Calculated properties

Task: estimate the ωB97M-V/SMD//B3LYP-D4 result for the second transition state in the aqueous cleavage of the B-O bond of B(OH)2-OSi(OH)3 (a cluster model of borosilicate glass) by OH⁻ with N(CH3)4⁺ (3 further explicit waters, etchant at 1 mol/L, its parts already together, associative path; at this point: B-O breaks).
Answer: Wiberg bond index of the B–O bond to the leaving group 0.24, IAO-derived charge of the boron center 0.91 e and leaving O atom charge (IAO) -1.00 e

Q: What does ωB97M-V/SMD//B3LYP-D4 give for the second intermediate in the aqueous cleavage of the B-O bond of B(OH)2-OSi(OH)3 (a cluster model of borosilicate glass) by two HF (3 further explicit waters, etchant at 1 mol/L, its parts already together, associative path; at this point: adduct)?
A: The Wiberg bond index of the B–O bond to the leaving group is 0.83, the IAO-derived charge of the boron center is 0.99 e, the leaving O atom charge (IAO) is -0.89 e and the B-F Wiberg bond order (new bond) is 0.74.

Q: What does ωB97M-V/SMD//B3LYP-D4 give for the first transition state in the aqueous cleavage of the B-O bond of [B(OH)2F-OSiH3]⁻ (a cluster model of borosilicate glass) by water (helped by H3PO4) (3 further explicit waters, etchant at 1 mol/L, dissociative path; at this point: B-O breaks)?
A: The Wiberg bond index of the B–O bond to the leaving group is 0.28, the IAO-derived charge of the boron center is 0.98 e and the leaving O atom charge (IAO) is -0.83 e.

Task: estimate the ωB97M-V/SMD//B3LYP-D4 result for the second transition state in the aqueous cleavage of the B-O bond of BF2-OSi(OH)3 (a cluster model of borosilicate glass) by H3PO4 (3 further explicit waters, etchant at 1 mol/L, associative path; at this point: 2 H transfers).
Answer: Wiberg bond index of the B–O bond to the leaving group 0.65, IAO-derived charge of the boron center 1.03 e and leaving O atom charge (IAO) -0.81 e

Q: What does ωB97M-V/SMD//B3LYP-D4 give for the third transition state in the aqueous cleavage of the B-O bond of B(OH)2-OSi(OH)3 (a cluster model of borosilicate glass) by NH2OH (by its O) (3 further explicit waters, etchant at 1 mol/L, associative path; at this point: B-O breaks)?
A: The Wiberg bond index of the B–O bond to the leaving group is 0.34, the IAO-derived charge of the boron center is 0.91 e and the leaving O atom charge (IAO) is -0.82 e.

Q: What does ωB97M-V/SMD//B3LYP-D4 give for the second intermediate in the aqueous cleavage of the B-O bond of B(OH)2-OSi(OH)3 (a cluster model of borosilicate glass) by HCl (3 further explicit waters, etchant at 1 mol/L, its parts already together, associative path; at this point: adduct)?
A: The Wiberg bond index of the B–O bond to the leaving group is 0.61, the IAO-derived charge of the boron center is 0.75 e, the leaving O atom charge (IAO) is -0.77 e and the B-Cl Wiberg bond order (new bond) is 0.81.

Task: estimate the ωB97M-V/SMD//B3LYP-D4 result for the first transition state in the aqueous cleavage of the B-O bond of B(OH)2-OSi(OH)3 (a cluster model of borosilicate glass) by acid hydrolysis with H3O⁺ (no further explicit waters, etchant at 1 mol/L, associative path; at this point: B-O forms).
Answer: Wiberg bond index of the B–O bond to the leaving group 0.67, IAO-derived charge of the boron center 0.97 e, leaving O atom charge (IAO) -0.69 e and B-O WBO (bond being formed) 0.28

Q: What does ωB97M-V/SMD//B3LYP-D4 give for the third transition state in the aqueous cleavage of the B-O bond of B(OH)2-OPO(OH)2 (a cluster model of borophosphosilicate glass) by acid hydrolysis with H3O⁺ (3 further explicit waters, etchant at 1 mol/L, associative path; at this point: B-O breaks)?
A: The Wiberg bond index of the B–O bond to the leaving group is 0.36, the IAO-derived charge of the boron center is 0.93 e and the leaving O atom charge (IAO) is -0.94 e.